Computed values

crystal; system; functional; remark; core-level C 1s binding energy (from the vacuum level of the adsorbate-free surface, calibrated to one measured line) [eV]
dried non-crystalline SiO2 with strained, surface-exposed Si and free OH at an areal density of 1.4 nm⁻²; "C atom (in C4H10Al; bonded to 3 H and C; one of 2 alike) of reacted AlEt3 (split into C4H10Al (on O) and C2H5 (on Si)), coverage 0.69 per nm²"; r²SCAN ΔSCF on r²SCAN+rVV10 geometries; "its lab check passed, but had no case like this; one small patch, and a learned potential made the glass; the surface is metastable, as it has a lower form; other products may be lower"; 290.09